First-principles data

We ran transition-state theory on RPBE//r2SCAN+rVV10 on the etch step H2O2(g) → H2O (near the surface, with no covalent bond to it) + O (on the site's own Si and its neighbour Si), with the surface's Si-Si (the named bond) parted (the first reaction of H2O2 near the Si-Si dimer bond of (*Ge)(*Si)(*SiH)SiH; Ge in place of one of the site's Si neighbours) on Si(100) 2×1 with both atoms of every dimer bearing one H (1.18 nm² supercell) (remark: r2SCAN+rVV10 missed its lab check on barriers; another bond may react more easily) and found that its log10 of the rate of crossing the barrier in s⁻¹ (from the gas at 1 Torr, per free site, 25 °C) is -11.7, its log10 of the rate of crossing the barrier in s⁻¹ (from the gas at 1 Torr, per free site, 250 °C) is -5.6 and its log10 of the rate of crossing the barrier in s⁻¹ (from the gas at 1 Torr, per free site, 600 °C) is -2.1.

We ran transition-state theory on ωB97M-V//r2SCAN+rVV10 on the reaction O-HfCl3* + MeOH → O-HfCl2(OMe)* + HCl (co-reactant's ligand exchange; following O-H* + HfCl4 → O-HfCl3* + HCl; the grafted Hf is bonded to one O and one OH of the surface) on alpha-cristobalite SiO2 (101) surface, single silanol coverage 4.9 /nm² (1.63 nm² supercell) (remark: r2SCAN+rVV10 missed its lab check on barriers; the products lie above the transition state) and found that its log10 of the rate of crossing the barrier in s⁻¹ (from the gas at 1 Torr, per free site, 300 °C) is 0.9, its log10 of the rate of crossing the barrier in s⁻¹ (from the gas at 1 Torr, per free site, 400 °C) is 0.9, its log10 of the rate constant of crossing the barrier in s⁻¹ (from the adsorbed state, 100 °C) is -2.3, its log10 of the rate constant of crossing the barrier in s⁻¹ (from the adsorbed state, 200 °C) is 0.9, its log10 of the rate constant of crossing the barrier in s⁻¹ (from the adsorbed state, 300 °C) is 2.9 and its log10 of the rate constant of crossing the barrier in s⁻¹ (from the adsorbed state, 400 °C) is 4.3.

When the reaction AsH3(g) → AsH2* + H* (dissociative adsorption) at the two atoms of one dimer (bare Ge and bare Ge) on clean Si0.5Ge0.5(001)-2×1, strained to the lattice of Si (−2.0%) (2.36 nm² cell) is calculated with transition-state theory on HSE06-D3(BJ)//r2SCAN+rVV10 (remark: r2SCAN+rVV10 missed its lab check on barriers; one random arrangement of the alloy), the log10 of the rate of crossing the barrier in s⁻¹ (from the gas at 1 Torr, per free site, 400 °C) is 3.0, the log10 of the rate of crossing the barrier in s⁻¹ (from the gas at 1 Torr, per free site, 600 °C) is 2.9, the log10 of the rate of crossing the barrier in s⁻¹ (from the gas at 1 Torr, per free site, 800 °C) is 2.9, the log10 of the rate of crossing the barrier in s⁻¹ (from the gas at 1 Torr, per free site, 1000 °C) is 2.9, the log10 of the rate constant of crossing the barrier in s⁻¹ (from the adsorbed state, 400 °C) is 6.2 and the log10 of the rate constant of crossing the barrier in s⁻¹ (from the adsorbed state, 600 °C) is 7.6.

We ran transition-state theory on r2SCAN+rVV10 on the reaction O-H* + HfCl4 → O-HfCl3* + HCl (first ligand exchange) on β-phase Si3N4(0001) with surface group densities of 6.0 nm⁻² (OH) and 6.0 nm⁻² (NH) (1.50 nm² supercell) (remark: this method missed its lab check on barriers; a lower path may exist; the products lie above the transition state) and found that its log10 of the rate of crossing the barrier in s⁻¹ (from the gas at 1 Torr, per free site, 200 °C) is -1.6, its log10 of the rate of crossing the barrier in s⁻¹ (from the gas at 1 Torr, per free site, 300 °C) is -1.3, its log10 of the rate of crossing the barrier in s⁻¹ (from the gas at 1 Torr, per free site, 400 °C) is -1.1, its log10 of the rate constant of crossing the barrier in s⁻¹ (from the adsorbed state, 100 °C) is -3.1, its log10 of the rate constant of crossing the barrier in s⁻¹ (from the adsorbed state, 200 °C) is 0.1 and its log10 of the rate constant of crossing the barrier in s⁻¹ (from the adsorbed state, 300 °C) is 2.3.